{"compound": "diffusive transport of palladium along the Rh(111)/TiN(111) coincidence interface (TiN terminated by Ti)", "system": "commensurate 16:13 interface supercell, rotated 13.9°, TiN strained -0.4%/-0.4%", "method": "DFT (PBEsol)", "remark": "the same calculation in r2SCAN missed its lab check; an idealized interface", "energy penalty for substitutional occupancy by Pd relative to its most stable state there [eV]": 0.00}
{"compound": "diffusion of Pd along the Σ11 (113)[1-10] symmetric tilt GB in fcc Cu", "method": "DFT (r2SCAN)", "remark": "this method missed its lab check", "energy penalty for substitutional occupancy by Pd relative to its most stable state there [eV]": 0.00, "energy of the Pd–vacancy complex on Cu sites above the most stable Pd configuration there [eV]": 0.92}